{"formula": "Tb6IrBr10", "sg": "P-1", "xc": "r²SCAN+rVV10", "mean Bader basin volume V_Bader of Tb [Å3]": 17.8, "mean Bader basin volume V_Bader of Ir [Å3]": 35.7, "mean Bader basin volume V_Bader of Br [Å3]": 38.0}
{"formula": "FeNi3O16P4", "sg": "No. 6", "xc": "r²SCAN+U", "mean Bader basin volume V_Bader of Ni [Å3]": 8.2, "mean Bader basin volume V_Bader of Fe [Å3]": 7.6, "mean Bader basin volume V_Bader of P [Å3]": 2.8, "mean Bader basin volume V_Bader of O [Å3]": 13.5}
{"formula": "Cu2KO4Y", "sg": "No. 123", "xc": "r²SCAN+U", "mean Bader basin volume V_Bader of K [Å3]": 18.0, "mean Bader basin volume V_Bader of Y [Å3]": 11.8, "mean Bader basin volume V_Bader of Cu [Å3]": 12.2, "mean Bader basin volume V_Bader of O [Å3]": 12.6}
{"formula": "Ir2CuSn4", "sg": "R-3m", "xc": "DFT (r2SCAN)", "mean Bader basin volume V_Bader of Ir [Å3]": 23.3, "mean Bader basin volume V_Bader of Cu [Å3]": 14.7, "mean Bader basin volume V_Bader of Sn [Å3]": 20.2}
{"formula": "MnAsO4", "sg": "P21/c", "xc": "r²SCAN+U", "mean Bader basin volume V_Bader of Mn [Å3]": 8.4, "mean Bader basin volume V_Bader of As [Å3]": 7.5, "mean Bader basin volume V_Bader of O [Å3]": 14.1}
{"formula": "Au2Ca5Rh2", "sg": "No. 64", "xc": "DFT (r2SCAN)", "mean Bader basin volume V_Bader of Ca [Å3]": 14.7, "mean Bader basin volume V_Bader of Rh [Å3]": 34.7, "mean Bader basin volume V_Bader of Au [Å3]": 39.8}
{"formula": "CNb4S5", "sg": "No. 12", "xc": "DFT (r2SCAN)", "mean Bader basin volume V_Bader of Nb [Å3]": 12.2, "mean Bader basin volume V_Bader of C [Å3]": 11.7, "mean Bader basin volume V_Bader of S [Å3]": 22.7}
{"formula": "ErIrGa", "sg": "Pnma", "xc": "DFT (r2SCAN)", "mean Bader basin volume V_Bader of Er [Å3]": 14.9, "mean Bader basin volume V_Bader of Ir [Å3]": 25.5, "mean Bader basin volume V_Bader of Ga [Å3]": 14.9}
{"formula": "Cr19S30", "sg": "P-1", "xc": "DFT (r2SCAN)", "mean Bader basin volume V_Bader of Cr [Å3]": 9.5, "mean Bader basin volume V_Bader of S [Å3]": 22.9}
{"formula": "Al2Au3Ba", "sg": "No. 63", "xc": "DFT (r2SCAN)", "mean Bader basin volume V_Bader of Ba [Å3]": 26.8, "mean Bader basin volume V_Bader of Au [Å3]": 29.4, "mean Bader basin volume V_Bader of Al [Å3]": 7.7}
{"formula": "BaGa4Sn12", "sg": "No. 204", "xc": "DFT (r2SCAN)", "mean Bader basin volume V_Bader of Ba [Å3]": 29.3, "mean Bader basin volume V_Bader of Ga [Å3]": 20.9, "mean Bader basin volume V_Bader of Sn [Å3]": 29.8}
{"formula": "CuPSr", "sg": "No. 194", "xc": "DFT (r2SCAN)", "mean Bader basin volume V_Bader of Sr [Å3]": 18.2, "mean Bader basin volume V_Bader of Cu [Å3]": 17.0, "mean Bader basin volume V_Bader of P [Å3]": 26.9}